Simulation summary

Q: What does r²SCAN give for orthorhombic BaSr<sub>2</sub>CdO<sub>4</sub> [Cmcm]?
A: The E_above_hull is 65 meV atom⁻¹, the E<sub>coh</sub> is 4.71 eV/atom and the mass density is 5.69 g/cm^3.

Q: What does r2SCAN+rVV10 give for orthorhombic (O<sub>2</sub>)Bi<sub>2</sub>F<sub>6</sub> [Cmce]?
A: The 6s orbital population per Bi atom (occupied states) is 1.8, the occupied Bi 6s band centre relative to the VBM is -7.00 eV, the 6p orbital population per Bi atom (occupied states) is 1.0, the occupied Bi 6p band centre relative to the VBM is -3.46 eV, the 2p orbital population per O atom (occupied states) is 3.7 and the occupied O 2p band centre relative to the VBM is -5.00 eV.

Q: What does r²SCAN give for rhombohedral BaRh<sub>2</sub>Zn [R-3m]?
A: The K<sub>0</sub> is 79 GPa.

Q: What does r²SCAN give for Ba2CuZn2 [C2/m]?
A: The imaginary part of the interband dielectric function at 3 eV is 5.2 and the imaginary part of the interband dielectric function at 5 eV is 3.3.

Task: estimate the r²SCAN result for Ti4Nb2Mn [C2/m].
Answer: average QTAIM atomic volume of Ti 13.4 Å3, average QTAIM atomic volume of Nb 21.8 Å3 and average QTAIM atomic volume of Mn 17.5 Å3

Task: estimate the r²SCAN result for orthorhombic Rb<sub>2</sub>Ni<sub>2</sub>PtS<sub>4</sub> [Fmmm].
Answer: ΔE(VB1–VB2) 0.00 eV

Q: What does r2SCAN+rVV10 give for tetragonal SrSnF<sub>4</sub> [P4/nmm]?
A: The hole effective mass m<sub>h</sub>* in the (001) plane is 2.0 m₀ and the hole eff. mass (c direction) is 23 m₀.

Q: What does r²SCAN give for tetragonal NiCu<sub>5</sub>In<sub>2</sub> [P4/mmm]?
A: The average QTAIM atomic volume of Ni is 13.0 Å3, the average QTAIM atomic volume of Cu is 12.8 Å3 and the average QTAIM atomic volume of In is 15.7 Å3.

Task: estimate the r2SCAN+rVV10 result for monoclinic CoZnSb<sub>6</sub> [C2/m].
Answer: 3d orbital population per Co atom (occupied states) 8.0, E<sub>F</sub>-referenced center of mass of the occupied Co 3d partial DOS -1.88 eV, 3d orbital population per Zn atom (occupied states) 9.9, E<sub>F</sub>-referenced center of mass of the occupied Zn 3d partial DOS -7.62 eV, 5s orbital population per Sb atom (occupied states) 1.8 and E<sub>F</sub>-referenced center of mass of the occupied Sb 5s partial DOS -9.39 eV

Q: What does r²SCAN give for cubic Sc<sub>12</sub>Ni<sub>6</sub>Au [Im-3]?
A: The net spin moment with SOC is 2.81 μB per formula unit.

Q: What does r²SCAN give for LaOsGeSi [P21/m]?
A: The E<sub>f</sub> is -0.80 eV/atom.

Q: What does r²SCAN give for monoclinic Ba<sub>2</sub>Ru<sub>2</sub>Si<sub>2</sub>C [C2/m]?
A: The imaginary part of the interband dielectric function at 3 eV is 8.7 and the imaginary part of the interband dielectric function at 5 eV is 6.3.

Task: estimate the r²SCAN result for Sc3Ni2 [P-3m1].
Answer: electric field gradient V<sub>zz</sub> at Ni -0.37 ×10²¹ V/m², asymmetry parameter of the electric field gradient at Ni 0.00, magnitude of C<sub>Q</sub>(Ni) 1.44 MHz and highest NQR transition frequency for Ni 0.718 MHz

Q: What does r²SCAN give for orthorhombic Na<sub>2</sub>CuInF<sub>7</sub> [Pnma]?
A: The hole effective mass along the b axis is 17 m₀, the m*<sub>h</sub>,a is 20 m₀ and the hole eff. mass (c direction) is 34 m₀.

Q: What does r2SCAN+rVV10 give for Cs2TiS3 [Cmcm]?
A: The distance between the nearest titanium and sulfur atoms is 2.23 Å and the distance between the nearest cesium and sulfur atoms is 3.47 Å.

Task: estimate the r2SCAN shifted to the HSE06 gap result for trigonal PbScPuO<sub>6</sub> [P-31c].
Answer: calculated optical absorption onset relative to E<sub>g</sub> 0.00 eV, direct absorption onset at α = 10 μm⁻¹ 2.56 eV, direct optical absorption coefficient α at λ = 589 nm 0.00 per μm and limiting efficiency of a 0.5-micrometre-thick solar cell based on the direct absorption spectrum 14.6 %

Q: What does r²SCAN give for orthorhombic UMnB<sub>4</sub> [Pbam]?
A: The minimum B–B interatomic distance is 1.69 Å, the distance between the nearest manganese and boron atoms is 2.24 Å and the distance between the nearest uranium and boron atoms is 2.60 Å.

Q: What does r2SCAN+U+rVV10 give for KSn2VF8 [P-1]?
A: The magnetic moment at the V site is 1.51 Bohr magnetons.

Q: What does HSE06 give for SrEu(OH)2Br2 [Cm]?
A: The calculated band gap E<sub>g</sub> is 2.49 eV.

Q: What does r²SCAN give for monoclinic Hf<sub>2</sub>ON<sub>2</sub> [C2/m]?
A: The 5d orbital population per Hf atom (occupied states) is 1.9, the occupied Hf 5d band centre relative to the VBM is -3.39 eV, the 2p orbital population per O atom (occupied states) is 5.0, the occupied O 2p band centre relative to the VBM is -3.71 eV, the 2p orbital population per N atom (occupied states) is 4.2 and the occupied N 2p band centre relative to the VBM is -2.34 eV.

Task: estimate the r²SCAN result for tetragonal Nb<sub>2</sub>CoB<sub>2</sub> [P4/mbm].
Answer: average interband ε₂ between 800 and 2500 nm 29

Q: What does r²SCAN give for orthorhombic NiAg<sub>3</sub>Al<sub>6</sub> [Pnnm]?
A: The E<sub>f</sub> is -0.11 eV/atom.

Q: What does r²SCAN give for rhombohedral BaHf(BO<sub>3</sub>)<sub>2</sub> [R-3c]?
A: The 5p orbital population per Ba atom (occupied states) is 5.9, the occupied Ba 5p band centre relative to the VBM is -10.53 eV, the 5d orbital population per Hf atom (occupied states) is 1.7, the occupied Hf 5d band centre relative to the VBM is -3.73 eV, the 2p orbital population per B atom (occupied states) is 1.0 and the occupied B 2p band centre relative to the VBM is -4.39 eV.

Experimentally, CaTiO3 (Pnma) has a band gap of 3.6 eV (approximate).
Q: What does HSE06 give for cubic perovskite CaTiO<sub>3</sub>?
A: The calculated band gap E<sub>g</sub> is 3.41 eV.